Calculated properties

harmonic transition-state theory on rev-vdW-DF2 run on reaction Ru(C2H5)Cp(CO)2* → Ru(CH3CH)Cp(CO)2* + H* on Ru(0001) precovered with 7.5 H per nm², in-plane cell area 1.59 nm² (remark: this method missed its lab check on clean surfaces' barriers; may be too fast, as any rise to the separated fragments isn't counted) finished: log10 of the forward rate constant in s⁻¹ at 200 °C = 11.8, log10 of the forward rate constant in s⁻¹ at 300 °C = 12.0, log10 of the forward rate constant in s⁻¹ at 400 °C = 12.2, log₁₀ of the reaction probability per gas-surface collision at 300 °C, without blocking by the layer = 0.0
harmonic transition-state theory on RPBE//rev-vdW-DF2 run on cyclo[CCCHCH(O)CHCH]* + O* → cyclo[CCCCHCH(O)CH]* + OH* on Mo(110) finished: base-10 logarithm of the per-site forward rate constant in s⁻¹ at 200 °C and unit coverages = -9.0, base-10 logarithm of the per-site forward rate constant in s⁻¹ at 300 °C and unit coverages = -5.1, base-10 logarithm of the per-site forward rate constant in s⁻¹ at 400 °C and unit coverages = -2.4, log10(k_rev/s⁻¹) at 300 °C, per site at unit coverages = 7.3